Computed values

Within PBE, Al2PAs [P3m1] is found to have an atomic volume of 22.2 Å³ per atom.
Within LDA, GeSi₃(112̄0) [R3m] (5.8 Å thick hydrogen-passivated film) is found to have a conduction band minimum below the vacuum level of 3.51 eV.
Within PBEsol, AgAu₃Hg₄Te₄I₄ [Pm] is found to have an atomic volume of 32.5 Å³ per atom.
Within rev-vdW-DF2, a sheet of ScInSe3 [P3m1] (1 layer) is found to have a calculated direct gap Eg,dir of 0.711 eV.
Within rSCAN, Sb substituting for Si in SiO2 [P6322] (25% Sb) is found to have a total spin magnetic moment of the cell of 1 Bohr magnetons and a maximum spin magnetic moment on a single atom of 0.217 Bohr magnetons.
Within PBEsol, the (100) surface of VTaO4 [Cmmm] (13.1 Å film) is found to have a DOS near EF (about ±0.2 eV) of 0.416 states/eV per atom, an electron spin polarization in an energy window around EF of 67.10 % and a maximum spin magnetic moment on a single atom of 1.835 Bohr magnetons.
S replacing Se in PtSeTe [P3m1] (1 out of 9) was studied in rev-vdW-DF2 (remark: doubtful: it includes the strain energy of another functional's geometry), where its substitutional energy equals -0.07 eV.
Within PBEsol, Pt₄GeSi [C2/m] (remark: without LO-TO splitting) is found to have a maximum zone-center phonon frequency (no LO-TO splitting) of 365 cm-1.
Within r2SCAN, Mo replacing Zr in AuBe5-type ZrNi₅ (1 out of 4) is found to have a DOS near EF (about ±0.4 eV) of 0.890 states/eV per atom, an electron spin polarization in an energy window around EF of -34.63 % and a maximum spin magnetic moment on a single atom of 0.365 Bohr magnetons.
Cs₂LiInCl₆ (cesium lithium indium chloride) [Fm3̄m] was studied in HSE06@PBE, where its calculated VBM–CBM gap equals 4.30 eV.
Within PBEsol, CuRh [P4/mmm] is found to have a ρ of 10.96 g/cc, a mean nearest-neighbour distance of 2.605 Å, an average bond length from Rh to its 12 closest atoms of 2.613 Å and an average bond length from Cu to its 12 closest atoms of 2.613 Å.
A neutral H monovacancy (next to 6 H, 3 Hf and 1 Zr) in HfZrH₄ (hafnium zirconium hydride) [Imma] (calculated in a cell of 24 atoms) was studied in LDA, where its DOS near EF (about ±0.4 eV) equals 0.253 states/eV per atom.